DFT results

formula & space group & case & theory & electron-phonon coupling constant λ & electrons' mean free path at 300 K [nm] \\
\hline
Zr3CN2 & Cm & - & r²SCAN & 1.010 & 2.155 \\
Ti3Cu & Pm-3n & on the lattice of Ti3Pd & GGA-PBEsol & 0.616 & 2.276 \\
Zr2GeSi2 & C2/c & - & r²SCAN & 0.507 & 5.021 \\
SnCu & Cmcm & - & r²SCAN & 0.484 & 11.32 \\
TaMoW6 & Cmmm & - & r²SCAN & 0.214 & 22.09 \\
Ta2Mo & C2/m & - & r²SCAN & 0.762 & 6.552 \\
Nb2TaMo & C2/m & cell parameters taken from Nb2WMo & GGA-PBEsol & 0.797 & 5.277 \\
TaW2 & Cmme & - & GGA-PBEsol & 0.246 & 16.34 \\
VAlB & Cmcm & - & r²SCAN & 0.345 & 7.305 \\
PdCu4In & F-43m & - & r²SCAN & 0.353 & 10.25 \\
Mo2Al3 & Fdd2 & - & r²SCAN & 0.562 & 2.429 \\
YTiB4 & Immm & - & r²SCAN & 0.289 & 11.81 \\